{"compound": "Hf₅Se₃S", "space_group": "Cm, No. 8", "method": "r2SCAN", "volumetric mass density [g/cm^3]": 10.37, "average nearest-neighbor distance [angstrom]": 2.689, "unit-cell edge length a [angstrom]": 14.59, "b lattice parameter [angstrom]": 3.478, "c-axis length [angstrom]": 10.21, "β angle of the conventional unit cell [degrees]": 134.1}
{"compound": "Pt₄Ge", "space_group": "P1̄, No. 2", "method": "PBEsol", "volumetric mass density [g/cm^3]": 18.79, "average nearest-neighbor distance [angstrom]": 2.521, "unit-cell edge length a [angstrom]": 5.349, "b lattice parameter [angstrom]": 5.436, "c-axis length [angstrom]": 6.450, "⟨d⟩ from the Pt site to its 12 NNs [angstrom]": 2.800}
{"compound": "TaCu4Al5", "space_group": "P4/mmm", "method": "r2SCAN", "volumetric mass density [g/cm^3]": 6.967, "average nearest-neighbor distance [angstrom]": 2.583, "unit-cell edge length a [angstrom]": 2.895, "c-axis length [angstrom]": 16.21, "⟨d⟩ from the Cu site to its 8 NNs [angstrom]": 2.556}
{"compound": "K₂TlScCl₆", "space_group": "P4/mmm, No. 123", "method": "r2SCAN", "volumetric mass density [g/cm^3]": 2.706, "average nearest-neighbor distance [angstrom]": 2.773, "unit-cell edge length a [angstrom]": 5.486, "c-axis length [angstrom]": 11.02, "⟨d⟩ from the K site to its 12 NNs [angstrom]": 3.921}
{"compound": "Rn", "space_group": "Fm-3m", "system": "started as R-3m", "method": "HSE06+D3", "volumetric mass density [g/cm^3]": 4.801, "average nearest-neighbor distance [angstrom]": 4.771, "unit-cell edge length a [angstrom]": 6.747, "shortest Rn nearest-neighbor distance [angstrom]": 4.771}
{"compound": "Hf₃SSe₃Te₂", "space_group": "P3m1, No. 156", "method": "r2SCAN+D3(BJ)", "volumetric mass density [g/cm^3]": 7.410, "average nearest-neighbor distance [angstrom]": 2.681, "unit-cell edge length a [angstrom]": 3.786, "c-axis length [angstrom]": 19.13, "⟨d⟩ from the Hf site to its 6 NNs [angstrom]": 2.713}
{"compound": "NaIn₂Br₃", "space_group": "Immm, No. 71", "method": "HSE06", "volumetric mass density [g/cm^3]": 4.007, "average nearest-neighbor distance [angstrom]": 3.123, "unit-cell edge length a [angstrom]": 4.436, "b lattice parameter [angstrom]": 6.482, "c-axis length [angstrom]": 14.19, "⟨d⟩ from the Br site to its 6 NNs [angstrom]": 3.250}
{"compound": "chromium diphosphide", "space_group": "P6₃/mmc, No. 194", "method": "r2SCAN", "volumetric mass density [g/cm^3]": 4.373, "average nearest-neighbor distance [angstrom]": 2.201, "unit-cell edge length a [angstrom]": 3.214, "c-axis length [angstrom]": 9.675, "average distance from the P site to the atoms in its nearest-neighbour shell [angstrom]": 2.156}
{"compound": "AgInZnSiTe₄", "space_group": "I4̄, No. 82", "method": "PBEsol", "volumetric mass density [g/cm^3]": 5.317, "average nearest-neighbor distance [angstrom]": 2.698, "unit-cell edge length a [angstrom]": 6.452, "c-axis length [angstrom]": 12.40, "⟨d⟩ from the In site to its 4 NNs [angstrom]": 2.816}
{"compound": "TaNi₃AlGa", "space_group": "Pmma, No. 51", "method": "r2SCAN", "volumetric mass density [g/cm^3]": 10.02, "average nearest-neighbor distance [angstrom]": 2.490, "unit-cell edge length a [angstrom]": 5.639, "b lattice parameter [angstrom]": 2.859, "c-axis length [angstrom]": 9.330}
{"compound": "BaAg₂Si", "space_group": "P6₃/mmc, No. 194", "method": "r2SCAN", "volumetric mass density [g/cm^3]": 6.249, "average nearest-neighbor distance [angstrom]": 2.842, "unit-cell edge length a [angstrom]": 4.545, "c-axis length [angstrom]": 11.33, "⟨d⟩ from the Ag site to its 7 NNs [angstrom]": 2.833}
{"compound": "CaVNO2", "space_group": "I4/mcm", "method": "r2SCAN", "volumetric mass density [g/cm^3]": 4.270, "average nearest-neighbor distance [angstrom]": 2.007, "unit-cell edge length a [angstrom]": 5.290, "c-axis length [angstrom]": 7.615, "⟨d⟩ from the V site to its 6 NNs [angstrom]": 1.911}
{"compound": "V₅RuFe₄", "space_group": "P4/mmm, No. 123", "method": "PBEsol", "volumetric mass density [g/cm^3]": 8.148, "average nearest-neighbor distance [angstrom]": 2.468, "unit-cell edge length a [angstrom]": 2.881, "c-axis length [angstrom]": 14.22, "average distance from the V site to the atoms in its nearest-neighbour shell [angstrom]": 2.581}
{"compound": "TaFe₆Cd", "space_group": "P4/mmm, No. 123", "method": "PBEsol", "volumetric mass density [g/cm^3]": 10.26, "average nearest-neighbor distance [angstrom]": 2.562, "unit-cell edge length a [angstrom]": 3.623, "c-axis length [angstrom]": 7.751, "⟨d⟩ from the Cd site to its 12 NNs [angstrom]": 2.619}
{"compound": "ZrVN₂", "space_group": "P3m1, No. 156", "method": "r2SCAN", "volumetric mass density [g/cm^3]": 6.786, "average nearest-neighbor distance [angstrom]": 2.159, "unit-cell edge length a [angstrom]": 3.129, "c-axis length [angstrom]": 14.73, "⟨d⟩ from the V site to its 6 NNs [angstrom]": 2.132}
{"compound": "TaZr₂Se₄Te₂", "space_group": "P3m1, No. 156", "method": "r2SCAN+D3(BJ)", "volumetric mass density [g/cm^3]": 6.413, "average nearest-neighbor distance [angstrom]": 2.737, "unit-cell edge length a [angstrom]": 3.687, "c-axis length [angstrom]": 20.56, "⟨d⟩ from the Zr site to its 6 NNs [angstrom]": 2.708}